According to a mean-field microkinetic model on r²SCAN+rVV10//rev-vdW-DF2 (worse than guessing on published processes), thermal ALD of CuAl on Al/Cu-terminated η2-CuAl(001) (axes b < c < a) from Cu(dmap)2, then Al(N(CH3)2)3, then H2 (doses: 10 Pa for 2 s then 100 Pa for 10 s then 100 Pa for 10 s, with 5 s purges, dmap: 1-dimethylamino-2-propoxide) (remark: this model missed its lab check; growth from the precursor alone may be false; the precursor already loosens a ligand as it lands; the model has no sink for the precursor's carbon, so any that stays limits growth; saturation is unsure, as dense layers rebuild the surface; unlimited, CVD-like growth from an endless supply of gas, off the film's composition, with solid C favoured; the co-reactant alone keeps depositing its own metal) has a net number of Al atoms deposited per unit area per cycle at 400 °C of 64000 atoms/nm² and a net number of Cu atoms deposited per unit area per cycle at 400 °C of 290 atoms/nm².
According to a mean-field microkinetic model on r²SCAN+rVV10//rev-vdW-DF2 (worse than guessing on published processes), thermal ALD of CuAl2 on Al/Cu-terminated θ-CuAl2(101) from [Cu(Me-amd)]2, then Al(C2H5)3 (doses: 10 Pa for 2 s then 100 Pa for 10 s, with 5 s purges, Me-amd: N,N'-dimethylacetamidinate) (remark: this model missed its lab check; growth from the precursor alone may be false; the precursor already loosens a ligand as it lands; the model has no sink for the precursor's carbon, so any that stays limits growth; saturation is unsure, as dense layers rebuild the surface; no growth of CuAl2, with solid C favoured; that may be false, as this functional puts deposition too far uphill) has a net number of Al atoms deposited per unit area per cycle at 100 °C of 0.00 atoms/nm², a net number of Cu atoms deposited per unit area per cycle at 100 °C of 0.00 atoms/nm², a net number of Al atoms deposited per unit area per cycle at 200 °C of 0.00 atoms/nm² and a net number of Cu atoms deposited per unit area per cycle at 200 °C of 0.00 atoms/nm².
According to a mean-field microkinetic model on RPBE//rev-vdW-DF2 (worse than guessing on published processes), thermal ALD of ZrAl3 on Al-terminated D023-ZrAl3(110) from Zr(N(CH3)2)3Cp, then AlH3(N(CH3)3) (doses: 10 Pa for 2 s then 100 Pa for 10 s, with 5 s purges) (remark: this model missed its lab check; the model has no sink for the precursor's carbon, so any that stays limits growth; the cycles deposit an excess of the co-reactant's metal; the co-reactant alone keeps depositing its own metal) has a net number of Al atoms deposited per unit area per cycle at 400 °C of 5.9e+06 atoms/nm² and a net number of Zr atoms deposited per unit area per cycle at 400 °C of 0.00 atoms/nm².
According to a mean-field microkinetic model on RPBE//rev-vdW-DF2 (worse than guessing on published processes), thermal ABC-type ALD of NiAl (A = Ni(CO)4, B = AlCl3, C = H2) on Al/Ni-terminated NiAl(110) (doses: 10 Pa for 2 s then 100 Pa for 10 s then 100 Pa for 10 s, with 5 s purges) (remark: this model missed its lab check; growth from the precursor alone may be false; the model has no sink for the precursor's carbon, so any that stays limits growth; unlimited, CVD-like growth from an endless supply of gas, off the film's composition) has a net number of Al atoms deposited per unit area per cycle at 400 °C of 0.018 atoms/nm² and a net number of Ni atoms deposited per unit area per cycle at 400 °C of 3000 atoms/nm².
At the level of a mean-field microkinetic model on rev-vdW-DF2 (worse than guessing on published processes), thermal ALD, film: Ni2Al3, starting surface: Ni2Al3(10-11), Al-terminated, pulse sequence: Ni(CO)4, Al(CH3)3 (doses: 10 Pa for 2 s then 100 Pa for 10 s, with 5 s purges) (remark: this model missed its lab check; growth from the precursor alone may be false; the model has no sink for the precursor's carbon, so any that stays limits growth; saturation is unsure, as dense layers rebuild the surface; no growth of Ni2Al3, with solid C favoured; that may be false, as this functional puts deposition too far uphill; the precursor alone deposits more if its residues can form a compound; not yet steady) shows a net number of Al atoms deposited per unit area per cycle at 300 °C of 0.022 atoms/nm² and a net number of Ni atoms deposited per unit area per cycle at 300 °C of 0.00 atoms/nm².
According to a mean-field microkinetic model on r²SCAN+rVV10//rev-vdW-DF2 (worse than guessing on published processes), thermal ALD of IrAl on Al/Ir-terminated IrAl(110) from Ir(EtCp)(cod), then Al(C2H5)3 (doses: 10 Pa for 2 s then 100 Pa for 10 s, with 5 s purges, cod: 1,5-cyclooctadiene) (remark: this model missed its lab check; the model has no sink for the precursor's carbon, so any that stays limits growth; no growth of IrAl; that may be false, as this functional puts deposition too far uphill; not yet steady) has a net number of Al atoms deposited per unit area per cycle at 300 °C of 0.066 atoms/nm² and a net number of Ir atoms deposited per unit area per cycle at 300 °C of 0.00 atoms/nm².